Calculated properties

Calculations on interstitial H near the interface of amorphous HfO2 on monolayer MoS2 (4.3 Å into the amorphous HfO2 from interface 1, bonded to 1 Hf + 1 O at charge +1, bonded to 2 Hf at charge -1) with TASK (remark: one site in one model; one charge is only metastable; the same calculation in HSE06 missed its lab check) yield a (+1/0) charge transition level above the VBM of monolayer MoS2 of 4.68 eV.
Calculations on a dangling bond on an O atom bonded to two Al, near the interface between amorphous Al2O3 and 1L MoS2 (1.2 Å into the amorphous Al2O3 from interface 1) with HSE06+D3(BJ) (remark: one site in one model; a metastable level; this method missed its lab check) yield a (0/-1) charge transition level above the VBM of monolayer MoS2 of 0.31 eV, a transition level below conduction band of monolayer MoS2 (0/-1) of 1.81 eV, a 0/-1 CTL referenced to the VBM of amorphous Al2O3 of 0.90 eV and a depth of the (0/-1) defect level below the conduction band edge of amorphous Al2O3 of 4.54 eV.
With HISS, we obtain for interstitial H near the interface of h-BN on monolayer MoS2 (0.5 Å into the h-BN from interface 1, bonded to 1 N at charge +1, bonded to 1 S at charge -1) (remark: one site in one model; one charge is only metastable; includes a wider rearrangement of the stack; not converged with the cell's size; the same calculation in HSE06 missed its lab check) a (+1/-1) charge transition level above the VBM of monolayer MoS2 of 2.18 eV.
With TASK, we obtain for an S vacancy near the interface between amorphous SiO2 and monolayer MoS2, SiO2 on top (1.5 Å into the monolayer MoS2 from interface 1) (remark: one site in one model; one charge is only metastable; a nearby site is lower; a lower state of another sort isn't counted; includes a wider rearrangement of the stack; a broken-symmetry spin state; the same calculation in HSE06 missed its lab check) a (-1/-2) charge transition level above the VBM of monolayer MoS2 of 2.14 eV.